1. ScZr₂TiCo₂ (No. 72): r2SCAN meta-GGA reflectance (450 nm) 53 %, reflectance (550 nm) 54 %, reflectance (633 nm) 54 %, reflectance (650 nm) 54 %